DFT results

* hexagonal BN (P$\bar{6}$2c): r²SCAN+rVV10 sliding barrier ΔE$_{slide}$ 0.03 meV/Å², interlayer sliding barrier (at the harder gap if there are two) 0.03 meV/Å²
* Hf3Ta3N8 (P-6): r2SCAN meta-GGA crystallographic density D$_x$ 10.14 g/cm3, E$_{compound}$ − E$_{competing}$ phases 211 meV per atom, cohesion energy 7.19 eV per atom, DOS at the Fermi level 0.43 per eV per atom